Calculated properties

An ordered monolayer of the carboxylic acid C11H5F17O2 (R-COOH → RCOO* + ½ H2, R = 1H,1H,2H,2H-perfluorodecyl) on bare Cu(100) substrate (molecular coverage 2.63 nm⁻², 1 per periodic cell) was studied in rev-vdW-DF2 (remark: this kind of calculation missed its lab check; such changes were mostly too negative), where its work function shift ΔΦ on coating equals 0.48 eV.